DFT results

formula, case, method, remark, result
clean (110) surface of tungsten, "reaction SiMe3(OMe) → C4H11OSi* + H* (by C-H scission; SiMe3(OMe) = methoxytrimethylsilane), 1.13 nm² supercell, gas pressure 10 Pa", transition-state theory on optB88-vdW//r2SCAN+rVV10, r2SCAN+rVV10 missed its lab check on sticking probabilities; assumes that the H is carried off, "log10 of the net rate per site in s⁻¹ at 150 °C, ignoring competing reactions 4.2; log10 of the net rate per site in s⁻¹ at 250 °C, ignoring competing reactions 3.3; log10 of the net rate per site in s⁻¹ at 350 °C, ignoring competing reactions 2.6; log10 of the net rate per site in s⁻¹ at 450 °C, ignoring competing reactions 2.1"
clean (0001) surface of ruthenium, "reaction [C2H5O]* + Ru(EtCp)2 → EtCp* + [C2H5O]Ru(EtCp) (Ru(EtCp)2 = bis(ethylcyclopentadienyl)ruthenium) at a full inhibitor layer of ethanol (bound by EtOH → C2H5O* + ½ H2; 5.7 per nm²), less one molecule per cell,, 1.57 nm² supercell, gas pressure 10 Pa", transition-state theory on optB88-vdW//r2SCAN+rVV10, "not checked against measurements; from a constrained structure, not a true saddle; the separated products may be too high; with estimated vibrations", "log10 of the net rate per site in s⁻¹ at 150 °C, ignoring competing reactions -25.0; log10 of the net rate per site in s⁻¹ at 250 °C, ignoring competing reactions -20.5; log10 of the net rate per site in s⁻¹ at 350 °C, ignoring competing reactions -17.5"
bare TiN(100) slab, "reaction Ru(tmm)(CO)3 → Ru(tmm)(CO)2* + CO* (Ru(tmm)(CO)3 = tricarbonyl(trimethylenemethane)ruthenium) at a full inhibitor layer of methanethiol (bound by MeSH → CH3S* + ½ H2; 6.2 per nm²), less one molecule per cell,, 1.78 nm² supercell, gas pressure 10 Pa", transition-state theory on optB88-vdW//r2SCAN+rVV10, not checked against measurements; an unconfirmed saddle; other bonds change too; with estimated vibrations, "log10 of the net rate per site in s⁻¹ at 150 °C, ignoring competing reactions -25.7; log10 of the net rate per site in s⁻¹ at 250 °C, ignoring competing reactions -21.3; log10 of the net rate per site in s⁻¹ at 350 °C, ignoring competing reactions -18.8"
amorphous TiO₂ with 4.1×10¹⁴ OH/cm², "reaction O-H* + Ru(tmm)(CO)3 → O-Ru(CO)3(tmm·H)* (Ru(tmm)(CO)3 = tricarbonyl(trimethylenemethane)ruthenium) at a full inhibitor layer of trimethoxy(propyl)silane (bound by Si(nPr)(OMe)3 + H* → SiC5H13O2* + CH4O; 2.0 per nm²), less one molecule per cell,, 1.46 nm² supercell, gas pressure 10 Pa", transition-state theory on optB88-vdW//r2SCAN+rVV10, "not checked against measurements; one patch of a glass that a learned potential made; the product can fall back, so it assumes a further step that takes 1 s; with estimated vibrations", "log10 of the net rate per site in s⁻¹ at 150 °C, ignoring competing reactions -4.2; log10 of the net rate per site in s⁻¹ at 250 °C, ignoring competing reactions -5.4; log10 of the net rate per site in s⁻¹ at 350 °C, ignoring competing reactions -6.8"
"methylated amorphous SiO2 (a model of SiOCH), with 2.8 Si-CH3 and 1.4 OH per nm²", "reaction O-H* + MoOF4 → O-MoF4(OH)*, 1.45 nm² cell, gas at 10 Pa", transition-state theory on optB88-vdW//r2SCAN+rVV10, "r2SCAN+rVV10 missed its lab check on sticking probabilities; a higher saddle may lie on the way; an unconfirmed saddle; one patch of a glass that a learned potential made; the product can fall back, so it assumes a further step that takes 1 s; the slab may have a lower form; with estimated vibrations", "log10 of the net rate per site in s⁻¹ at 150 °C, ignoring competing reactions -9.0; log10 of the net rate per site in s⁻¹ at 250 °C, ignoring competing reactions -9.9; log10 of the net rate per site in s⁻¹ at 350 °C, ignoring competing reactions -10.5; log10 of the net rate per site in s⁻¹ at 450 °C, ignoring competing reactions -11.0"
bare Mo(110), "reaction [C4H4N]* + MoO2Cl2 → Cl* + [C4H4N]MoO2Cl* at a full inhibitor layer of pyrrole (bound by pyrrole → C4H4N* + ½ H2; 4.6 per nm²), 1.54 nm² cell, gas at 10 Pa", transition-state theory on rev-vdW-DF2//r2SCAN+rVV10, "not checked against measurements; from a constrained structure, not a true saddle; the adsorbed precursor is ionized, so this holds only at about one per cell; the product can fall back, so it assumes a further step that takes 1 s; with estimated vibrations", "log10 of the net rate per site in s⁻¹ at 250 °C, ignoring competing reactions -11.8; log10 of the net rate per site in s⁻¹ at 400 °C, ignoring competing reactions -12.4; log10 of the net rate per site in s⁻¹ at 550 °C, ignoring competing reactions -12.7"
a-Si₃N₄ with an areal density of 4.3 per nm² for NH₂ and 4.3 per nm² for NH, "reaction N-H* + SiH2I2 → N-SiH2I* + HI, 1.16 nm² supercell, gas pressure 10 Pa", transition-state theory on rev-vdW-DF2//r2SCAN+rVV10, this method missed its lab check on sticking probabilities; its edge-sharing tetrahedra may be unusually reactive; one patch of a glass that a learned potential made; the adsorbed by-product has given its proton to another atom; the adsorbed molecule has a nearly broken bond; the slab has a lower form, "log10 of the net rate per site in s⁻¹ at 150 °C, ignoring competing reactions 2.8; log10 of the net rate per site in s⁻¹ at 250 °C, ignoring competing reactions 1.9; log10 of the net rate per site in s⁻¹ at 350 °C, ignoring competing reactions 1.3; log10 of the net rate per site in s⁻¹ at 450 °C, ignoring competing reactions 0.8"
clean (111) surface of copper, "reaction [C5HF6O2]* + HfCl4 → Cl* + [C5HF6O2]HfCl3* at a full inhibitor layer of hexafluoroacetylacetone (enol) (bound by Hhfac → C5HO2F6* + ½ H2; 2.7 per nm²), 1.48 nm² supercell, gas pressure 10 Pa", transition-state theory on optB88-vdW//r2SCAN+rVV10, "not checked against measurements; a higher saddle may lie on the way; a product has no bond to the surface, and might desorb; from a constrained structure, not a true saddle; the top may be a constrained point on the way into the layer; with estimated vibrations", "log10 of the net rate per site in s⁻¹ at 150 °C, ignoring competing reactions -1.4; log10 of the net rate per site in s⁻¹ at 250 °C, ignoring competing reactions -1.0; log10 of the net rate per site in s⁻¹ at 350 °C, ignoring competing reactions -1.0"
amorphous HfO₂ with 6.7×10¹⁴ OH/cm², "reaction O-H* + Ru(tmm)(CO)3 → O-Ru(CO)3(tmm·H)* (Ru(tmm)(CO)3 = tricarbonyl(trimethylenemethane)ruthenium) at a full inhibitor layer of trimethoxy(propyl)silane (bound by Si(nPr)(OMe)3 + H* → SiC5H13O2* + CH4O; 2.5 per nm²), 1.19 nm² supercell, gas pressure 10 Pa", transition-state theory on optB88-vdW//r2SCAN+rVV10, "not checked against measurements; from a constrained structure, not a true saddle; one patch of a glass that a learned potential made; the final products' energy is unknown; with estimated vibrations", "log10 of the net rate per site in s⁻¹ at 150 °C, ignoring competing reactions -37.1; log10 of the net rate per site in s⁻¹ at 250 °C, ignoring competing reactions -30.3; log10 of the net rate per site in s⁻¹ at 350 °C, ignoring competing reactions -25.7"
H–Si(110) (every top-layer Si singly H-terminated), "reaction Si-H* + SiH3Cl → Si-SiH2Cl* + H2, 1.25 nm² supercell, gas pressure 10 Pa", transition-state theory on ωB97M-V//r2SCAN+rVV10, r2SCAN+rVV10 missed its lab check on sticking probabilities; with estimated vibrations, "log10 of the net rate per site in s⁻¹ at 150 °C, ignoring competing reactions -26.2; log10 of the net rate per site in s⁻¹ at 250 °C, ignoring competing reactions -20.9; log10 of the net rate per site in s⁻¹ at 350 °C, ignoring competing reactions -17.4; log10 of the net rate per site in s⁻¹ at 450 °C, ignoring competing reactions -14.8"
amorphous Al₂O₃ with 7.2×10¹⁴ OH/cm², "reaction O-H* + Mo(PhEt)2 → O-Mo(PhEt)(PhEt·H)* (Mo(PhEt)2 = bis(ethylbenzene)molybdenum) at a full inhibitor layer of butylphosphonic acid (bound by BuPO3H2 + OH* → PC4H10O3* + H2O; 5.4 per nm²), 1.11 nm² supercell, gas pressure 10 Pa", transition-state theory on HSE06-D3(BJ)//r2SCAN+rVV10, "not checked against measurements; a surface atom is drawn up, over an unknown barrier; crowded by its periodic images; from a constrained structure, not a true saddle; one patch of a glass that a learned potential made; the final products' energy is unknown; the reference layer relaxed to a lower form; the slab has a lower form; with estimated vibrations", "log10 of the net rate per site in s⁻¹ at 150 °C, ignoring competing reactions -186.8; log10 of the net rate per site in s⁻¹ at 250 °C, ignoring competing reactions -151.5; log10 of the net rate per site in s⁻¹ at 350 °C, ignoring competing reactions -127.6"
"model native oxide of Mo: a-MoO₃, 4.1 OH nm⁻²", "reaction O-H* + MoCl5 → O-MoCl4* + HCl at a full inhibitor layer of aniline (bound by aniline + OH* → C6H6N* + H2O; 2.7 per nm²), 1.46 nm² supercell, gas pressure 10 Pa", transition-state theory on r2SCAN+rVV10, "not checked against measurements; a higher saddle may lie on the way; a structure isn't fully relaxed; from a constrained structure, not a true saddle; one patch of a glass that a learned potential made; with estimated vibrations", "log10 of the net rate per site in s⁻¹ at 250 °C, ignoring competing reactions 3.8; log10 of the net rate per site in s⁻¹ at 400 °C, ignoring competing reactions 3.0; log10 of the net rate per site in s⁻¹ at 550 °C, ignoring competing reactions 2.4"
hydroxylated m-ZrO₂(1̄11) with 4.5 bridging OH/nm², "reaction [C5H7O2]* + MoCl5 → Cl* + [C5H7O2]MoCl4* at a full inhibitor layer of acetylacetone (enol) (bound by Hacac + OH* → C5H7O2* + H2O; 3.0 per nm²), less one molecule per cell,, 1.33 nm² supercell, gas pressure 10 Pa", transition-state theory on optB88-vdW//r2SCAN+rVV10, "not checked against measurements; no saddle was found; other bonds change too; the product can fall back, so it assumes a further step that takes 1 s; the products lie above the transition state; the reference layer relaxed to a lower form; with estimated vibrations", "log10 of the net rate per site in s⁻¹ at 250 °C, ignoring competing reactions -12.9; log10 of the net rate per site in s⁻¹ at 400 °C, ignoring competing reactions -13.1; log10 of the net rate per site in s⁻¹ at 550 °C, ignoring competing reactions -13.3"
amorphous Ta₂O₅ with 4.7×10¹⁴ OH/cm², "reaction Ru(tmm)(CO)3 → Ru(tmm)(CO)2* + CO (Ru(tmm)(CO)3 = tricarbonyl(trimethylenemethane)ruthenium) at a full inhibitor layer of acetylacetone (enol) (bound by Hacac + OH* → C5H7O2* + H2O; 3.1 per nm²), less one molecule per cell,, 1.27 nm² supercell, gas pressure 10 Pa", transition-state theory on r2SCAN+rVV10, not checked against measurements; an unconfirmed saddle; one patch of a glass that a learned potential made; the slab has a lower form; with estimated vibrations, "log10 of the net rate per site in s⁻¹ at 150 °C, ignoring competing reactions -9.7; log10 of the net rate per site in s⁻¹ at 250 °C, ignoring competing reactions -7.8; log10 of the net rate per site in s⁻¹ at 350 °C, ignoring competing reactions -6.4"
"Ge(100)-2×1:H, with a single H on every dimer atom", "reaction Ge-H* + SiH3Me → Ge-SiH2Me* + H2 (SiH3Me = methylsilane), 1.28 nm² supercell, gas pressure 10 Pa", transition-state theory on r2SCAN+rVV10, this method missed its lab check on sticking probabilities; other bonds change too, "log10 of the net rate per site in s⁻¹ at 150 °C, ignoring competing reactions -17.0; log10 of the net rate per site in s⁻¹ at 250 °C, ignoring competing reactions -13.6; log10 of the net rate per site in s⁻¹ at 350 °C, ignoring competing reactions -11.2; log10 of the net rate per site in s⁻¹ at 450 °C, ignoring competing reactions -9.5"